First-principles data

Calculations on Mn on Ga's site in beta-Ga2O3 in C2/m (charge -1, spin 5/2, on the Ga site with 6 O at a mean 2.00 Å, about Cs symmetry, nucleus: Mn with 6 O at 2.06 to 2.25 Å, part of the defect and with the most spin) with r2SCAN on HSE06 geometries (remark: not checked against measurements) yield a quadrupole coupling eQVzz/h of ⁵⁵Mn of 25.0 MHz. With PBEsol on HSE06 geometries, we obtain for a Mn atom occupying a B lattice site (MnB) in boron nitride (BN) in F-43m, cubic (charge 0, spin 2, about D2d symmetry, nucleus: Mn with 4 N at 1.81 to 1.82 Å, part of the defect and with the most spin) (remark: not checked against measurements; the ground state is unsure) a quadrupole coupling eQVzz/h of ⁵⁵Mn of 24.3 MHz. Calculations on a pair made of a Mn atom occupying a Ga lattice site and a B atom occupying a Ga lattice site (MnGa–BGa) in hexagonal gallium(III) nitride (charge 0, spin 2, about C1 symmetry, nucleus: Mn with 4 N at 1.98 to 2.00 Å, part of the defect and with the most spin) with PBEsol on HSE06 geometries (remark: not checked against measurements) yield a quadrupole coupling eQVzz/h of ⁵⁵Mn of -16.4 MHz. With PBEsol on HSE06 geometries, we obtain for a Mn atom occupying a Sn lattice site (MnSn) in cassiterite (stannic oxide) (charge -1, spin 2, about C2h symmetry, nucleus: Mn with 6 O at 1.95 to 2.12 Å, part of the defect and with the most spin) (remark: not checked against measurements) a quadrupole coupling eQVzz/h of ⁵⁵Mn of 46.0 MHz.